Bi2S3, two-dimensional (2D) nanosheet | PBEsol | ionization energy: 6.4 eV
ordered W0.5Mo0.5Se2, two-dimensional (2D) nanosheet, under an in-plane biaxial strain of +3% | HSE03 | ionization energy: 5.6 eV
BiSb3Se2Te4, sheet, +1.6% uniaxial strain in its plane, at right angles to a shortest lattice vector, other dimensions held | HSE06 | ionization energy: 5.3 eV
Ga3TeSeS, sheet | rSCAN | ionization energy: 5.9 eV
Mo3S4Se2, sheet, +0.5% biaxial strain in its plane | LDA (remark: doubtful) | ionization energy: 6.2 eV
BiSb3Te6, two-dimensional (2D) nanosheet, under an in-plane biaxial strain of +1.5% | PBEsol+D3(BJ) | ionization energy: 5.1 eV
CdTeMoO6, two-dimensional (2D) nanosheet, in-plane uniaxial ε = +3%, ⊥ shortest lattice translation | r²SCAN+rVV10 | ionization energy: 8.3 eV
SnSSe, sheet, +1.5% uniaxial strain in its plane, at right angles to a shortest lattice vector | PBEsol+D3(BJ) (remark: doubtful) | ionization energy: 6.4 eV
ordered Sn0.5Ge0.5F4, two-dimensional (2D) nanosheet | HSEsol | ionization energy: 12.5 eV
HgCl2, two-dimensional (2D) nanosheet | r2SCAN | ionization energy: 8.0 eV
Sb2Se2Te, two-dimensional (2D) nanosheet | HSE06+D3(BJ) (remark: doubtful: the step to a band edge, which was taken from another method's bands, may not hold here) | ionization energy: 5.7 eV
WSe2, sheet | HSE06 | ionization energy: 5.5 eV
WSSe, two-dimensional (2D) nanosheet, under an in-plane biaxial strain of -2% | PBE+SOC (remark: doubtful) | ionization energy: 4.7 eV
InSe, two-dimensional (2D) nanosheet, under an in-plane biaxial strain of +0.75% | PBEsol | ionization energy: 6.0 eV
PbSe, two-dimensional (2D) nanosheet | PBE | ionization energy: 4.5 eV
GaSe, two-dimensional (2D) nanosheet | PBEsol | ionization energy: 5.9 eV
PbO, sheet | HSE06 | ionization energy: 5.3 eV
Sb2Te3, two-dimensional (2D) nanosheet | PBE | ionization energy: 5.0 eV
CdZnCl4, sheet, +1.2% biaxial strain in its plane | HSE06@PBE | ionization energy: 8.9 eV
SnCdSSe, sheet | PBEsol | ionization energy: 4.3 eV
GaS, sheet, +4.8% biaxial strain in its plane | r2SCAN | ionization energy: 6.3 eV
Ge4S2SeTe, sheet | HSE06 (remark: doubtful) | ionization energy: 4.4 eV
ZrTe2, two-dimensional (2D) nanosheet | HSE06@PBE | ionization energy: 5.7 eV
VTe2, two-dimensional (2D) nanosheet, in the MoTe2 lattice | PBE | ionization energy: 4.8 eV
GeSb2Te4, two-dimensional (2D) nanosheet | r2SCAN | ionization energy: 5.0 eV
WMoS4, sheet, +2% uniaxial strain along a shortest lattice vector, other dimensions held | revPBE | ionization energy: 5.7 eV
CoOCl, two-dimensional (2D) nanosheet | PBE+U | ionization energy: 6.6 eV
BiNbS2Se2, two-dimensional (2D) nanosheet, under an in-plane biaxial strain of +3% | revPBE (remark: doubtful) | ionization energy: 5.9 eV
Bi3InSeSTe4, two-dimensional (2D) nanosheet | PBEsol (remark: doubtful) | ionization energy: 5.2 eV
Ti2Sn2TeS3Se4, sheet, on the lattice of Hf2Sn2TeS3Se4 | PBE (remark: doubtful) | ionization energy: 5.8 eV
As2Se3, two-dimensional (2D) nanosheet | PBE+D3 | ionization energy: 5.4 eV
MoS3, two-dimensional (2D) nanosheet | PBEsol | ionization energy: 6.1 eV